Simulation summary

| Crystal | Space group | Case | Method | Remark | Result |
|---|---|---|---|---|---|
| InGaZnO4 (IGZO) | P2/m, no. 10 | P atom occupying an O lattice site, cation-ordered cell, O site with 2 Ga + 2 Zn neighbours and average bond length 2.03 Å, M = 1 μB at charge +2, M = 0 μB at charge +1 | DD-r2SCAN | one charge is never the lowest (negative U) | charge-state transition level (+2/+1) referenced to the VBM 1.85 eV; charge-state transition level (+2/+1) under the CBM 2.24 eV |
| PhSH adsorbed on Mo(110), with half a layer of O in threefold hollows (2×1) | - | molecular adsorption, coverage 0.89 nm⁻² | r2SCAN+rVV10 | - | Bader charge on the adsorbate (net, positive for electron loss) 0.15 e; adsorbate-induced work function change -0.91 eV |
| silicon (100) surface, 2×1 dimer reconstruction, with one hydrogen atom on each dimer atom | - | reaction Ge2H6 → GeH2(GeH3)* + H* (opening one of the surface's Si-Si bonds), 1.18 nm² of surface per supercell | rev-vdW-DF2//r2SCAN+rVV10 | r2SCAN+rVV10 missed its lab check on barriers | activation energy Ea referenced to the adsorbed state 2.09 eV; ETS relative to the separated reactants 1.75 eV |
| amorphous SiO2 with 4.1 OH per nm² | - | reaction Ru(dmbd)(CO)3 → Ru(dmbd)(CO)2* + CO (Ru(dmbd)(CO)3 = tricarbonyl(2,3-dimethylbutadiene)ruthenium) at a full inhibitor layer of (dimethylamino)trimethylsilane (bound by SiMe3(NMe2) + H* → SiC3H9* + C2H7N; 2.8 per nm²), less one molecule per cell,, 1.45 nm² cell | HSE06-D3(BJ)//r2SCAN+rVV10 | not checked against measurements; from a constrained structure, not a true saddle; one patch of a glass that a learned potential made; the constraint may raise the top; the slab has a lower form; the true top may be higher | ETS relative to the separated reactants 2.12 eV; activation energy Ea referenced to the adsorbed state 2.82 eV |
| clean Ru(0001) | - | reaction Hf(NMe2)4 → Hf(NMe2)3* + NMe2* (Hf(NMe2)4 = tetrakis(dimethylamido)hafnium) at a full inhibitor layer of CF3COOH (bound by CF3COOH → C2O2F3* + ½ H2; 6.3 per nm²), less one molecule per cell,, 1.57 nm² of surface per supercell | r2SCAN+rVV10 | not checked against measurements; the adsorbed precursor is ionized, so this holds only at about one per cell; the inhibitors move aside, over an unknown barrier | activation energy Ea referenced to the adsorbed state 1.69 eV |
| the aqueous cleavage of the Si-O bond of Si(OH)3-OSi(OH)F2 (a cluster model of SiO2) by HF2⁻ | - | 3 further explicit waters, etchant at 1 mol/L, associative path | ωB97M-V/SMD//B3LYP-D4 | this method missed its lab check | electronic energy of the reactant complex relative to the isolated reactants -70.7 kJ/mol; electronic energy of the first transition state (Si-F bond formation) relative to the separated reactants -51.8 kJ/mol; electronic energy of INT (adduct) relative to infinitely separated reactants -73.4 kJ/mol; ΔE(TS2, Si–O cleavage + H transfer) vs. separated reactants -45.1 kJ/mol; electronic energy of the post-reaction complex with respect to the separated reactants -91.7 kJ/mol |
| amorphous Al2O3 with 7.2 OH per nm² | - | H2 adsorbed on a full inhibitor layer of methanesulfonic acid (bound by MeSO3H + OH* → CH3SO3* + H2O; 3.6 per nm²), 1.11 nm² cell, gas at 10 Pa | transition-state theory on HSE06-D3(BJ)//r2SCAN+rVV10 | r2SCAN+rVV10 missed its lab check on layers' densities and losses; one patch of a glass that a learned potential made; the reference surface relaxed to a lower form; the slab has a lower form | log10 of the equilibrium fractional coverage of the molecular (non-dissociated) precursor state at 250 °C, ignoring its reactions -7.6 |
| chlorine-modified amorphous HfO2 (bare starting surface, 7.5 substitutions/nm², each replacing one O with 2 Cl) | - | reaction O(surface) + Cl2(g) → 2 Cl(surface) + 1/2 O2(g), periodic surface cell, 1.20 nm² in area | r2SCAN+rVV10 | not checked against measurements; a rebuilt layer, which a real surface needn't reach; one patch of a glass that a learned potential made; the slab may be too thin | average reaction energy from zero to this coverage -0.47 eV |
| β-silicon nitride | P63/m, no. 176 | C atom occupying a N lattice site, defect charge +1, C3 point symmetry | HSE06 at r2SCAN's lattice | - | carbon–nitrogen bond distance in the defect center 1.675 Å |
| gas-phase reaction AlEt2Cl + NH3 → AlEtCl(NH2) + C2H6 | - | - | PBE0-D3(BJ) | not checked against measurements; the barrier from the reactants' complex may be much higher | single-step enthalpy barrier at 298 K from separated reactants -0.8 kJ/mol; activation entropy ΔS‡ at 298 K and 1 bar, elementary step, referenced to the isolated reactants -155 J/(mol K) |
| amorphous In-Zn oxide (In:Zn = 1:3) | - | Zn atom (bonded to 4 O at 1.93 to 2.02 Å) (the lower in coupling of 2 such), defect-free, quenched sample 1 | LAK on r2SCAN geometries | such values missed their lab check; a learned potential made the glass | C_Q(⁶⁷Zn) -10.6 MHz |
| two-atom system of uncharged P and Pt in free space | - | lowest state found, head-on (180° c.m. scattering), c.m. energies | scalar-relativistic ωB97M-V | not checked against measurements; lacks spin-orbit coupling, which matters here | closest-approach distance at 1 eV 1.627 Å; closest-approach distance at 3 eV 1.572 Å; closest-approach distance at 10 eV 1.451 Å; closest-approach distance at 30 eV 1.277 Å; closest-approach distance at 100 eV 1.044 Å |
| regular Al-O bond near the a-Al2O3/a-InGaZn4O7 interface | - | 2.9 Å into the amorphous Al2O3 from interface 1, total charge 0, reaction: Al-O + H2O → Al-OH + H-O | RPBE | one path at one site in one model; the bonds that change differ from those named; not checked against measurements | IS energy referenced to the separated reactants, neutral site and gas-phase H2O 1.37 eV; final-state energy, EFS, with the bare neutral site and H2O in the gas phase as the energy zero 1.96 eV |
| CuAl2 (copper dialuminide) | I4/mcm, no. 140 | aluminum antisite on the copper site paired with copper interstitial, lowest-energy configuration found | r2SCAN + dilute-defect thermodynamics | not checked against measurements | apparent activation energy of defect formation at 300 °C in the perfectly stoichiometric compound 1.56 eV; effective defect formation energy E_f,eff from the local Arrhenius slope of concentration at 300 °C, off-stoichiometric with 0.2 at.% excess Al 1.33 eV; effective defect formation energy E_f,eff from the local Arrhenius slope of concentration at 300 °C, off-stoichiometric with 0.2 at.% excess Cu 1.79 eV |
| SiO2/Si(110) stack | - | Si atom (bonded to 1 H at 1.59 Å and 3 Si at 2.34 to 2.35 Å; bonded to the added H; 6.2 Å into the Si from the interface) at interstitial H (charge +1; 7.6 Å into the Si from the interface) in a stack | HSE06 ΔSCF | atoms' shifts narrowly missed their lab check; one small model of the interface; the frozen core made Si's shifts 12% too large in test molecules | Si 2p BE shift vs. the same atom without the defect 1.13 eV |
| slab model of the orthorhombic Pbcn Hf0.5Zr0.5O2 (101) surface (free-standing, 7 cation layers) | - | hkl relative to a 4.9 Å × 5.7 Å × 5.2 Å cell, alternating Hf and Zr cation planes, unpassivated | PBEsol on r2SCAN+rVV10 geometries | not checked against measurements | surface formation energy (mean of both faces) 1.49 J/m²; excess energy over the monoclinic bulk crystal (space group P21/c) 689.2 meV per cation; ΔE_bulk of the parent phase relative to the m-phase (P21/c) 146.2 meV per cation; abs. face-to-face vacuum-level offset 0.00 eV |
| gaseous MoCl3(PMe3)⁺ | - | triplet, cation of: trichloro(trimethylphosphine)molybdenum | r2SCAN-D4//ωB97X-D3(BJ) | the singlet is spin-contaminated, so the true gap is probably about twice this | ΔE_elec(singlet − triplet) 0.34 eV |
| one Au atom on free-standing monolayer 1H-MoTe2 with one Te vacancy in the upper face | - | at the transition state for passing through | r2SCAN+rVV10 | - | energy required to deform the sheet 2.51 eV |
| AlN(10-10), with one NH2 on each top Al and one H on each top N | - | reaction N-H* + N-Hf(NH2)3* → (N)2Hf(NH2)2* + NH3 (condensation; following N-H* + HfCl4 → N-HfCl3* + HCl and then N-HfCl3* + NH3 → N-HfCl2(NH2)* + HCl and then N-HfCl2(NH2)* + NH3 → N-HfCl(NH2)2* + HCl and then N-HfCl(NH2)2* + NH3 → N-Hf(NH2)3* + HCl; the grafted Hf is bonded to one NH and one NH2 of the surface), 0.93 nm² cell | ωB97M-V//r2SCAN+rVV10 | not checked against measurements | E_act 0.64 eV; energy barrier of the reverse surface reaction, from adsorbed products 0.35 eV; Ea,overall incl. desorption (largest energy increase from any state to a later one) 1.57 eV |
| Ag_Ti substitutional defect in amorphous Ti42Si8N50 | - | mean value over the sites sampled | RPBE on r2SCAN geometries | not checked against measurements; a learned potential made the glass; some hops differ from the host atom's; sites were chosen for an easy hop of the host's atom | defect-pair binding energy with a neighbouring V_Ti (positive: attractive, negative: repulsive) -0.02 eV |
| MoO2N(ad) → MoO2(ad) + N(ad) on β-Mo2N(001) (Mo/N-terminated) | - | - | rev-vdW-DF2 | - | TS Mo···N distance (bond cleavage) 2.71 Å; magnitude of the imaginary frequency at the transition state in the rigid-slab approximation 77 cm^-1; net Bader charge on the adsorbate in the activated complex -1.84 e; ΔE_ZPE‡ for the forward reaction -0.04 eV |
| amorphous multicomponent oxide with In, Ga and Zn cations in a mole ratio of 1:2:1 | - | Ga atom (bonded to 4 O; to 5 O without the defect; 3.68 Å from the defect) at interstitial H (charge -1; as a hydroxyl; nearest metals Ga at 2.3 Å, Zn at 2.3 Å, In at 2.6 Å, Ga at 2.8 Å and Ga at 3.0 Å) | r²SCAN | such values missed their lab check; a learned potential made the glass; it may ionize in a larger cell; metals trap two of the electrons, and in HSE06 such forms are almost never as stable as charge +1 | C_Q (e²qQ/h) of ⁷¹Ga 15.6 MHz; EFG tensor asymmetry 0.37 |
| indium gallium oxide (amorphous, 1 In per 1 Ga) | - | In atom (bonded to 5 O and 1 H; to 6 O without the defect; 2.01 Å from the defect) at an O vacancy holding two H (charge +2; as one H on metal and a hydroxyl; the missing O was bonded to 1 In and 2 Ga; nearest metals Ga at 1.6 Å, In at 2.1 Å, Ga at 2.7 Å, Ga at 3.0 Å and In at 3.2 Å) | LAK on r2SCAN geometries | such values missed their lab check, which had only other elements; a learned potential made the glass | indium-115 quadrupolar coupling C_Q 198 MHz |
| bare Ir(111) | - | Zn atom (in C2H5Zn; bonded to C, and to 3 Ir of the surface) of reacted ZnEt2 (split into C2H5Zn (on Ir) and C2H5 (on Ir)), coverage 0.98 per nm² | RPBE ΔSCF on r2SCAN+rVV10 geometries | not checked against measurements; other products may be lower | core-level Zn 2p3/2 binding-energy shift (relative to Zn bonded to 2 C in gaseous ZnEt2, after adding the adsorbate-free surface's work function) -2.14 eV |
| initially bare Si0.5Ge0.5(100), with buckled dimers (p(2×2)), after adsorbing 13.1 Br per nm² | - | removal of one surface atom as GeBr3(g), periodic surface cell, 1.23 nm² in area | RPBE//r2SCAN+rVV10 | not checked against measurements; a rebuilt layer, which a real surface needn't reach; an upper bound; one random arrangement of the alloy | ΔE_removal at the most favorable site found, with any ligands drawn from the surface 0.25 eV |
| amorphous multicomponent oxide with In, Ga and Zn cations in a mole ratio of 4:1:1 | - | O atom (bonded to 4 In at 2.10 to 2.29 Å), quenched structure 4, no defects | LAK on r2SCAN geometries | such values missed their lab check; a learned potential made the glass; the sign means little, as η is near 1 | ¹⁷O C_Q -1.91 MHz |
| amorphous Si2N2O network | - | reaction Si-N + H2 → Si-H + H-N of one molecule with one Si-N bond, at one 1.73 Å bond picked as typical, with the attacked Si bonded to 1 O and 3 N, and the leaving N to 3 Si at angles of 86° and 119° to the bond, at the transition state | r2SCAN+rVV10 | a learned potential made the glass; other bonds change too; the highest of 3 saddles; the attacked bond doesn't fully break | Bader effective charge of the Si being attacked 3.10 e; Bader charge q(N) of the leaving atom -2.03 e; Bader effective charge of the attacking H atom from the molecule -0.73 e; partial charge (Bader) on the transferred H 0.45 e |
| CO2 on tetragonal WSi2(112) with Si termination | - | - | r2SCAN+rVV10//rev-vdW-DF2 | the same calculation in rev-vdW-DF2 missed its lab check | adsorption energy E_ads (negative = bound) -1.12 eV; formation energy w.r.t. H2O(g) + CH4(g) + H2(g) 1.21 eV |
| non-crystalline In-Ga-Zn oxide with In, Ga and Zn in a 1:4:1 molar ratio | - | - | HSE | a learned potential made the glass | In weight in the highest occupied state 1 %; Ga weight in the highest occupied state 3 %; Zn weight in the highest occupied state 10 %; O weight in the highest occupied state 86 % |
| Σ13 (001) twist grain boundary in fcc Cu | - | - | GGA-PBEsol | not checked against measurements | interfacial work of separation 2.90 J/m² |
| gaseous Zr(NMe2)4(C2H4) | - | - | PBE0-D3(BJ) | - | shortest Zr-N distance, centre to ligand 2.042 Å; maximum centre–ligand Zr–N bond distance 2.064 Å; shortest Zr-C distance, centre to ligand 4.253 Å; maximum centre–ligand Zr–C bond distance 4.417 Å; IAO atomic charge at the Zr center 1.38 e; net Bader charge on the Zr center 2.39 e |
| loss of one H atom from adsorbed CH3C(NH)NH2 to the Al/Co-terminated CoAl(110) surface, leaving CH3C(N)NH2* and H* | - | - | r2SCAN+rVV10//rev-vdW-DF2 | not checked against measurements; the slab's lower magnetic state isn't used | ΔE of reaction with adsorbates at infinite separation -0.82 eV |